Mn₃Ge (P6₃/mmc); vdW-DF2; formation enthalpy 0.08 eV atom⁻¹